DFT results

Formula & Symmetry & Functional & Theoretical band gap with spin-orbit coupling [eV] \\
\hline
Sr2SnN2 & Cmce & hybrid DFT (HSE06) & 0.00 \\